DFT results

With DFT-r2SCAN, we obtain for Zr2RhZn (Fm-3m, no. 225) a D(E) averaged from about 0.2 eV below to about 0.2 eV above EF of 0.908 states/eV per atom and a ⟨vF⟩ of 3.446 10⁵ m/s.
Calculations on AuBr3 (R-3m) with vdW-DF3-opt2 yield a D(E) averaged from about 0.2 eV below to about 0.2 eV above EF of 0.498 states/eV per atom and a ⟨vF⟩ of 2.464 10⁵ m/s.